First-principles data

According to HSE06, C on O's site next to C on O's site in beta-Ga2O3 in C2/m (remark: C_O–C_O(+6) may not be converged; the host may rearrange around C_O–C_O(+6); the host may rearrange around C_O(+2)) has a complex binding energy for (C_O–C_O)⁺⁶ from C_O⁺² + C_O⁺⁴ (isolated defects minus complex) of -1.23 eV.
At the HSE06 level, a missing O atom (v_O) in tetragonal germanium dioxide (remark: further charges may be stable) shows a transition level ε(+2/0) measured from the VBM of 2.56 eV and a transition level ε(+2/0) measured down from the CBM of 1.19 eV.